Simulation summary

At the ωB97M-V//ωB97X-D3(BJ) level, the gas-phase dissociative electron attachment e⁻ + SnMe(CF3) → Sn(CF3)⁻ + CH3 (remark: not checked against measurements) shows a thermochemical threshold energy at 0 K of 0.80 eV.

At the B2GP-PLYP-D3(BJ)//ωB97X-D3(BJ) level, the gas-phase dissociative ionization e⁻ + SnMe2(NH2)2 → SnMe(NH2)2⁺ + CH3 + 2 e⁻ (remark: not checked against measurements) shows a thermochemical threshold energy at 0 K of 9.04 eV.